[DFT (PBEsol)] cubic nickel in Fm-3m, cadmium impurity atom on the (100) facet, unreconstructed vicinal (9 -1 1) surface, steps along [011], terrace width 11.0 Å, one Cd per 7.3 Å of step length, Cd substituting for a surface-layer Ni atom at the foot of the step: height above the unrelaxed step edge = -1.16 Å, offset from the unrelaxed step edge towards the lower terrace = 1.54 Å, shortest Cd-Ni distance = 2.47 Å